Simulation summary

According to HSE06 on r²SCAN geometries, an O atom (bonded to 1 In and 2 Ga at 1.80 to 2.25 Å) in amorphous In-Ga-Zn oxide (In:Ga:Zn = 2:2:1) (defect-free, quenched sample 3) (remark: such values missed their lab check; a learned potential made the glass) has a ¹⁷O quadrupolar coupling constant C_Q of 4.69 MHz.
At the HSE06 on r²SCAN geometries level, AlN (aluminum nitride) [P63mc] (wurtzite-type, stretched along [10-11] with transverse and shear stresses relaxed to zero) (remark: the same calculation in r2SCAN missed its lab check) shows a tensile σ_ideal (estimated at r2SCAN ε_peak) of 46.6 GPa.
At the LDA level, polar orthorhombic (Pca2_1) ZrO2, Al on 3.12% of cation sites, Ga on 3.12% of cation sites, compensating O vacancies on 1.56% of O sites (stress-free, one Zr30AlGaO63 SQS, most favourable unconstrained ferroelectric reversal path identified in a cell of 32 f.u.) (remark: not checked against measurements) shows a transition-state energy for polarization switching, relative to the initial polar state of 27.3 meV per formula unit.
According to r²SCAN+rVV10, the reaction OH* + Si(nBu)(OH)3 → C4H11O3Si* + H2O (Si(nBu)(OH)3 = butyltrihydroxysilane) on a-Al2O3 with an OH site density of 7.2 sites/nm² (1.11 nm² supercell) (remark: one patch of a glass that a learned potential made; the slab has a lower form) has an Al-O distance of the bond formed in the reaction, in the product geometry of 1.84 angstrom.